First-principles data

Formula  Symmetry  Case  Theory  Remark  Mean electron effective mass [m_e]  experiment
Ba2CdZnO2S2  P3m1  -  r2SCAN+rVV10  -  0.27  -
3R-gallium(II) selenide  -  ε = +1.5% along [11-20], all other strain components zero  HSE06+D3  -  0.15  unstrained GaSe (phase not stated): electron mass = 0.3 m_e (along c, direct-gap conduction band minimum)
R-niobium(V) oxide  -  -  HSE06  -  0.63  Nb2O5 (α): electron mass = 4 m_e (oxygen-deficient, n-type, Seebeck effect)
K1 N2 Ta1  No. 227  -  mBEEF  -  0.47  -
B1 Ga4 P5  No. 160  pressurized to 6 GPa  r²SCAN  -  0.25  -
RbCaSbBr6  P-31m  -  r²SCAN  -  1.11  -
Cu2 Hf1 S1 Se2  No. 12  -  PBEsol  -  1.01  -
K2Ti4O9  C2/m  at 8 GPa  PBEsol  doubtful  2.40  -
C5H13Cl3N2Cd  No. 4  fixed C5H13Cl3N2Zn cell  HLE17  -  1.80  -
Ca1 Sb1 Te3  No. 148  -  rev-vdW-DF2  -  0.60  -
C4H5ClN2O4  No. 14  -  LDA  doubtful: the result may have an error that comes from the set-up or the analysis  5.37  -
Ba1 H4 O4 P2  No. 68  +1% uniaxial deformation along [001]  BLYP+D3(BJ)  doubtful: it relaxed to a cell whose proportions differ from the given one's by over 8%  0.58  -
C4H3OsO4P  No. 9  fixed C4H3FeO4P cell  HSE06+D3  -  2.77  -
Lu1 O3 Sc1  No. 167  -  r²SCAN  -  0.70  -
Bi2GeO5  Cmc21  -3.6% uniaxial strain along [010]  PBEsol  -  0.49  -
Cl10 H6 Pb4 Si4  No. 2  ε = -3.6% along [100], all other strain components zero  LDA  -  1.12  -